First-principles data

| Compound | Symmetry | Case | Functional | E_f [eV/atom] | experimental value |
|---|---|---|---|---|---|
| ZnMo3S4 | P1 | - | DFT-r2SCAN | -0.78 | - |
| tetragonal Mn4GeAs | P4mm, tetragonal | - | DFT-r2SCAN | -0.27 | - |
| rhombohedral Ca2Ni3Al | R-3m, rhombohedral | - | DFT-r2SCAN | -0.24 | - |
| cubic lithium orthothiophosphate (Li3PS4) | P-43m, cubic | - | DFT-r2SCAN | -1.02 | - |
| rhombohedral Ba2Pa2O7 | R-3m, rhombohedral | - | DFT-r2SCAN | -3.02 | - |
| monoclinic Li3Mg2OsO6 | C2/m, monoclinic | - | DFT-r2SCAN | -2.20 | - |
| NaCo2TeO6 | Fdd2 | - | r²SCAN+U | -1.33 | - |
| trigonal Tl4CdO3 | P3m1, trigonal | - | DFT-r2SCAN | -0.72 | - |
| hexagonal MgV2O3 | P6_3/mmc, hexagonal | - | r²SCAN+U | -2.42 | - |
| cubic Fr2LiIr(CN)6 | Fm-3m, cubic | - | r²SCAN+rVV10 | -0.32 | - |
| orthorhombic vanadium(III) oxyhydroxide (VO(OH)) | Pmn2_1, orthorhombic | - | r²SCAN+rVV10 | -2.10 | - |
| orthorhombic IrSbTe | Pmn2_1, orthorhombic | treated as non-magnetic | r²SCAN+rVV10 | -0.48 | - |
| tetragonal LiRu2ZnP2 | P4mm, tetragonal | - | DFT-r2SCAN | -0.61 | - |
| tetragonal ordered InSb0.25P0.75 | I-42m, tetragonal | - | DFT-r2SCAN | -0.32 | - |
| hexagonal V3O2N2H | P-6m2, hexagonal | - | DFT-PBE | -1.51 | - |
| cubic Rb2LiRhBr6 | Fm-3m, cubic | - | DFT-PBEsol | -1.15 | - |
| orthorhombic Ti3Cu4Si4 | Immm, orthorhombic | - | DFT-r2SCAN | -0.46 | - |
| tetragonal Sr2Pb3 | P4/mbm, tetragonal | - | DFT-r2SCAN | -0.60 | - |
| orthorhombic KHgTl | Pnma, orthorhombic | - | DFT-r2SCAN | -0.24 | - |
| rhombohedral KSnP | R-3m, rhombohedral | - | HSEsol | -0.39 | - |
| monoclinic Er4Sc2O9 | C2/m, monoclinic | - | DFT-r2SCAN | -3.91 | - |
| tetragonal Be3Mn4As2Te4 | P-4m2, tetragonal | - | r²SCAN+rVV10 | -0.40 | - |
| orthorhombic hydrated lime (Ca(OH)2) | Pnma, orthorhombic | - | DFT-PBE | -1.86 | Ca(OH)2 (portlandite, P-3m1): formation enthalpy = -235.8 kcal/mol (298 K) |
| monoclinic CsPbO(CO3) | Cm, monoclinic | - | r²SCAN+rVV10 | -1.54 | - |
| orthorhombic Rb2K4S3 | Amm2, orthorhombic | - | r²SCAN+rVV10 | -1.26 | - |
| tetragonal nickel(II) tungstate (NiWO4) | I4_1md, tetragonal | - | r²SCAN+U | -1.88 | NiWO4 (P2/c): formation enthalpy = -1.958 eV/atom (298 K) |
| POI2Br | C2/m | - | rev-vdW-DF2 | -0.59 | - |
| tetragonal NaFe4As4 | P4mm, tetragonal | - | DFT-r2SCAN | -0.10 | - |
| hexagonal BaHgO2 | P6_3/mmc, hexagonal | - | DFT-r2SCAN | -1.74 | - |
| trigonal NaCo2O4H | P-3m1, trigonal | - | DFT-r2SCAN | -1.41 | - |
| tetragonal ZnMn3Te4 | I-42m, tetragonal | - | DFT-r2SCAN | -0.57 | - |
| GdBi | Fm-3m | - | DFT-r2SCAN | -1.09 | - |